Calculated properties

- NH adsorbed on α-cristobalite SiO2(101) with 2.4 OSiMe3 and 2.4 OH per nm², coverage 0.61 per nm², reacted: CH4N (with CH3 from the surface, on Si): r²SCAN+rVV10 (remark: not checked against measurements; one of several forms of this termination; other products may be lower) adsorption energy with surface reaction, referenced to the gas-phase molecule (exothermic negative) -4.44 eV